B solute atom at the [001] symmetric tilt Σ5 (210) grain boundary in face-centred cubic Ir, A = 0.83 nm² per solute
functional: RPBE
remark: the same calculation in r2SCAN missed its lab check
segregation energy from an interstitial site in bulk Ir (negative if bound) (most stable site): -1.69 eV

H at the Ir/TaN coincidence phase boundary, (111) plane of Ir against the N-terminated (0001) plane of WC-type TaN, substituting for Ir on the interface plane, one solute atom per 1.02 nm², matched at 16:13 surface cells, rotated by 13.9°, TaN strained by 2.7% and 2.7%
functional: DFT-r2SCAN
remark: not checked against measurements; an idealized interface, with no sites tried inside the TaN; the solute relaxes over 1 Å off that site
segregation energy from an interstitial site in bulk Ir (negative if bound): -0.88 eV

C at the coincidence interface of Ir(111) with β-Si3N4(0001), substituting on the most compressed Ir site, one solute atom per 1.60 nm², matched at 25:3 surface cells, rotated by 30°, Si3N4 strained by 3.2% and 3.2%
functional: DFT-r2SCAN
remark: not checked against measurements; an idealized interface, with no sites tried inside the Si3N4; the solute relaxes over 1 Å off that site
segregation energy from an interstitial site in bulk Ir (negative if bound): -0.97 eV